We ran SOGGA on Cu2Ni5Ru (P-6m2) and found that its net magnetization is 0.36 Bohr magnetons per atom. When CoGe2Ir3 (P3m1) is calculated with DFT-r2SCAN, the net magnetization is 0.21 Bohr magnetons per atom. We ran DFT-r2SCAN on AlCuFe (P4/nmm) (AFM ↑↓↑↓) and found that its net magnetization is 0.00 Bohr magnetons per atom. When LaFeO3 (R-3c) (spins up-up-down-down) is calculated with DFT (LDA), the net magnetization is 0.00 Bohr magnetons per atom. Experiment gives LaFeO3 (orthorhombic perovskite, Pnma) a saturation moment per atom of 0.0088 μB (single crystal, in a saturating field, weak ferromagnetic moment of canted antiferromagnet). We ran HSE06+D3(BJ) on GeSe3Ti (R-3) (4.5 GPa) (remark: doubtful: a missing or small moment may come from starting with too little spin, or none) and found that its net magnetization is 0.00 Bohr magnetons per atom. When CoPdNi (Imm2) is calculated with DFT-PBEsol, the net magnetization is 0.93 Bohr magnetons per atom. We ran DFT-PBEsol on UPtSn (P-62m) (+1.5% uniaxial strain along [1-100]) and found that its net magnetization is 0.91 Bohr magnetons per atom. We ran DFT-PBEsol on Al5Co2NiPt2 (Amm2) and found that its net magnetization is 0.06 Bohr magnetons per atom. We ran DFT-r2SCAN on Fe3Ge4MnY2 (C222) and found that its net magnetization is 1.00 Bohr magnetons per atom. We ran DFT-PBEsol on Co4Ni5Pt (C2/m) and found that its net magnetization is 1.04 Bohr magnetons per atom. We ran DFT-PBEsol on Ge4MnNi3Sc2 (P-4m2) (remark: doubtful) and found that its net magnetization is 0.19 Bohr magnetons per atom. We ran r²SCAN+rVV10 on FeInRuTa (F-43m) (lattice parameters set to TaRuFeAl values) and found that its net magnetization is 0.00 Bohr magnetons per atom. We ran TASK on F6GaInMn (P312) and found that its net magnetization is 0.56 Bohr magnetons per atom. When Ag2F6Mn (C2/m) is calculated with optB86b-vdW, the net magnetization is 0.33 Bohr magnetons per atom. When CoGeMn (P6_3/mmc) is calculated with DFT-HSE06, the net magnetization is 1.50 Bohr magnetons per atom. When CoGeMn (P63/mmc) is measured, the saturation moment per atom is 0.92 μB (Ni2In type, approximate). When MnS (P63mc) is calculated with LDA+SOC (remark: not the ground state), the net magnetization is 2.46 Bohr magnetons per atom. When FePt3 (I4/mmm) (-0.75% biaxial strain in the (001) plane) is calculated with DFT-HSE06, the net magnetization is 1.18 Bohr magnetons per atom. In experiments on unstrained FePt3 (disordered, Fm-3m), the saturation moment per atom is 1 μB (disordered by plastic deformation, 24.9 at.% Fe). When LaCoSb2 (P4/nmm) is calculated with DFT-PBEsol, the net magnetization is 0.20 Bohr magnetons per atom. When Br6MnRu (C2/m) (-2.4% isotropic strain within the (010) plane) is calculated with rev-vdW-DF2, the net magnetization is 0.67 Bohr magnetons per atom. When Fe7Sn (I4/mmm) is calculated with DFT-r2SCAN, the net magnetization is 2.29 Bohr magnetons per atom. We ran DFT-PBEsol on FeGe2Mg6 (P-62m) and found that its net magnetization is 0.17 Bohr magnetons per atom. We ran rSCAN on BaIrGeO6 (P312) (+2% biaxial strain in the (0001) plane) and found that its net magnetization is 0.00 Bohr magnetons per atom. When an ultrathin sheet of Br3V (lattice parameters set to VCl3 values) is calculated with DFT-r2SCAN, the net magnetization is 0.50 Bohr magnetons per atom. We ran SOGGA11 on Co2Cu13 (C2/m) and found that its net magnetization is 0.14 Bohr magnetons per atom. We ran DFT-PBEsol on AsNpS (P4/nmm) and found that its net magnetization is 1.19 Bohr magnetons per atom. We ran DFT (LDA) on NbNi7 (Fm-3m) and found that its net magnetization is 0.00 Bohr magnetons per atom. When HfSe3TeV (Pm) (in the ferromagnetic phase) is calculated with r²SCAN+D3(BJ), the net magnetization is 0.21 Bohr magnetons per atom. When Ge2Ni2Np (P4/mmm) (+1% [001] uniaxial strain) is calculated with PBEsol+SOC (remark: doubtful), the net magnetization is 0.32 Bohr magnetons per atom. When Mn5CoSn6 (Immm) is calculated with DFT-PBEsol, the net magnetization is 0.93 Bohr magnetons per atom. When MgNi8 (I4/mmm) (AFM, alternating (001) planes) is calculated with DFT-r2SCAN, the net magnetization is 0.00 Bohr magnetons per atom. We ran revTPSS on Fe2KSe2 (I4/mmm) and found that its net magnetization is 1.19 Bohr magnetons per atom. We ran DFT-HSE06 on Ca3CrN3 (Cmcm) and found that its net magnetization is 0.14 Bohr magnetons per atom.